Computed values

alpha-aluminum oxide, substitutional Ru on the Al site, charge +2, spin 3/2, about C3 symmetry, nucleus: O with 3 Al at 1.91 to 2.08 Å and 1 Ru at 1.96 Å, 1.96 Å from the atom with the most spin, mean of 3 alike
functional: PBEsol on HSE06 geometries
isotropic ¹⁷O hyperfine constant A_iso: -1.11 MHz
¹⁷O dipolar hyperfine coupling T (A∥ = a_iso + 2T): 2.62 MHz
¹⁷O CQ: -3.08 MHz
Voronoi spin population of the atom: 0.086 electrons